Computed values

PBEsol run on rhombohedral Ga2Zn3Se6 (R3, no. 146), -1% [0001] uniaxial strain finished: V/N = 23.2 Å3/atom
PBEsol run on Be3MgSeTe3 (R3m) finished: conduction-band effective mass = 0.38 m0
PBEsol run on rhombohedral ordered Sc0.5In0.5N (R-3m, no. 166), +1.5% biaxial strain parallel to (0001), zero out-of-plane strain finished: calculated smallest direct gap = 1.426 eV
GFN1-xTB (tight binding) run on InGa2Al2P5 (Imm2) finished: θD from the mean sound velocity = 377.0 K